DFT results

| Crystal | Symmetry | System | Theory | Result |
|---|---|---|---|---|
| Ge7C | Amm2 | ε_biax = +1.6% in the (001) plane, all other strains zero | DFT-r2SCAN | mean distance to the nearest neighbour 2.260 Å; shortest distance from C to its first shell of neighbours 2.100 Å; longest distance from C to its first shell of neighbours 2.275 Å |
| YBi3O4Se2 | Amm2 | ε_biax = +1% in the (001) plane, all other strains zero | DFT-r2SCAN | mean distance to the nearest neighbour 2.478 Å; shortest distance from Se to its first shell of neighbours 3.214 Å; longest distance from Se to its first shell of neighbours 3.910 Å |